Calculated properties

- a rearranged form of fluorinated rutile TiO2(110), with terminal F and bridging F, after adsorbing 7.0 HF per nm², 1.15 nm² cell: r²SCAN+rVV10 (remark: a rebuilt layer, which a real surface needn't reach; from a provisional projection; sensitive to the slab's thickness) mean H-O ICOHP (added H bonded to 1 O) -9.33 eV, mean H-O bond order ICOBI (added H bonded to 1 O) 0.74
- hydroxylated monoclinic-phase HfO2(-111) with 2.3 terminal OH/nm² and 2.3 bridging OH/nm², after adsorbing 4.6 HF/nm², simulation cell with a 1.31 nm² cross-section parallel to the surface: r²SCAN+rVV10 (remark: a rebuilt layer, which a real surface needn't reach; from a provisional projection) mean H-O ICOHP (added H bonded to 1 O) -9.02 eV, mean H-O bond order ICOBI (added H bonded to 1 O) 0.74
- restructured clean β-Ga2O3(010) after a surface uptake of 0.7 HCl nm⁻², simulation cell with a 1.37 nm² cross-section parallel to the surface: r²SCAN+rVV10 (remark: a rebuilt layer, which a real surface needn't reach; from a provisional projection) mean H-O ICOHP (added H bonded to 1 O) -8.96 eV, mean H-O bond order ICOBI (added H bonded to 1 O) 0.69